First-principles data

Task: estimate the PBEsol ΔSCF on r²SCAN+rVV10 geometries result for a W atom (in Cl3W; bonded to 3 Cl, and to 2 Si and 2 Ti of the surface) of reacted WCl6 (split into Cl3W (on Si and Ti) and 3 × Cl (on Ti)) on bare C54-TiSi2(001) (coverage 0.64 per nm²) (remark: its lab check passed, but had no case like this; the thin slab distorts; the surface is metastable, as it has a lower form; its calibration, in a metal, may not carry over; other products may be lower; less sure for a transition metal in a compound).
Answer: W 4f7/2 core-level binding energy relative to E_F (calibrated against one experimental peak) 31.38 eV

Q: What does PBEsol ΔSCF on r²SCAN+rVV10 geometries give for a surface W atom (bonded to 10 W, and to Cl of the adsorbate; level with the adsorbate-free surface's top heavy atom; one of 6 alike) beside the adsorbed product of the step TiCl2* → TiCl* + Cl* (earlier: TiCl4 dissociates at its bond to Cl, then the fragment gives Cl to the face) on bare (110)-oriented tungsten surface (coverage 0.88 per nm²) (remark: its lab check passed, but had no case like this; the product may have lower forms)?
A: The W 4f7/2 core-level binding energy relative to E_F (calibrated against one experimental peak) is 31.27 eV and the tungsten 4f7/2 core-electron binding energy shift (ΔCEBE) from the same level in the substrate is -0.12 eV.

Task: estimate the PBEsol ΔSCF on r²SCAN+rVV10 geometries result for a W atom (bonded to 6 C) of intact adsorbed W(CO)6 on clean (1̄11)-oriented monoclinic ZrO₂ surface (coverage 0.75 per nm²) (remark: its lab check passed, but had no case like this; its calibration, in a metal, may not carry over; less sure for a transition metal in a compound).
Answer: W 4f7/2 binding energy (referenced to the vacuum level of the adsorbate-free surface, calibrated to one measured line) 36.29 eV

Task: estimate the RPBE ΔSCF on r²SCAN+rVV10 geometries result for a W atom (in F4W; bonded to 4 F, and to Al of the surface) of the adsorbed product of the step WF5* → WF4* + F* (earlier: WF6 dissociates at its bond to F) on bare (111)-oriented aluminum surface (coverage 0.91 per nm²) (remark: its lab check passed, but had no case like this; not fully relaxed in its magnetic state; may be in another magnetic state; its calibration, in a metal, may not carry over; the product may have lower forms; less sure for a transition metal in a compound).
Answer: W 4f7/2 core-level binding energy relative to E_F (calibrated against one experimental peak) 32.03 eV

Task: estimate the r²SCAN ΔSCF on r²SCAN+rVV10 geometries result for a W atom (in C5O5W; bonded to 5 C, and to 2 Cu of the surface) of the adsorbed product of the step W(CO)6 → W(CO)5* + CO* on bare Cu(111) (coverage 1.14 per nm²) (remark: its lab check passed, but had no case like this; its calibration, in a metal, may not carry over; the product may have lower forms; less sure for a transition metal in a compound).
Answer: W 4f7/2 core-level binding energy relative to E_F (calibrated against one experimental peak) 31.27 eV

Q: What does r²SCAN ΔSCF give for a W atom (bonded to 1 H at 1.86 Å and 10 W at 2.69 to 3.28 Å; bonded to the added H; 3.1 Å into the electrode from the electrode's outer plane that the polarization points towards) at interstitial H (3.1 Å into the electrode from the electrode's outer plane that the polarization points away from) in a stack of W(001)/o-Hf₀.₅Zr₀.₅O₂/W(001) heterostructure with excess O at an areal density of 6.0 nm⁻² (remark: atoms' shifts narrowly missed their lab check; one small model of the interface; the stack has a lower, rebuilt form)?
A: The W 4f7/2 BE (vs. E_F, calibrated to one measured line) is 31.11 eV and the W 4f core-level shift relative to the mean binding energy inside the defect-free electrode is 0.13 eV.

Task: estimate the PBEsol ΔSCF on r²SCAN geometries result for a W atom (bonded to 2 O at 2.10 to 2.18 Å and 8 W at 2.66 to 3.21 Å; bonded to the added O; in the electrode's outer plane) at interstitial O (1.2 Å outside the electrode's outer plane) in a stack of a-SiO₂ between two W(110) contacts (1.8 extra O/nm²) (remark: atoms' shifts narrowly missed their lab check; one small model of the interface; the stack has a lower, rebuilt form).
Answer: W 4f7/2 BE (vs. E_F, calibrated to one measured line) 31.47 eV, W 4f core-level shift relative to the mean binding energy inside the defect-free electrode 0.31 eV, initial-state contribution to the W 4f core-level shift relative to the mean line position inside the electrode without the defect 0.49 eV and final-state shift ΔE_final(W 4f) from the defect-free electrode-interior average -0.18 eV